First-principles data

formula	system	functional	remark	work function [eV]
Si2Te3	two-dimensional structure	GGA-PBEsol	doubtful	4.65